DFT results

Calculations on a dilute Sc solute in AlB2-type zirconium diboride with r2SCAN yield a solution energy of Sc on the Zr site of -3.15 eV, a ΔH_sol(Sc on Zr site) at saturation of -0.33 eV and a ΔV per Sc-for-Zr substitution of -1.0 Å3.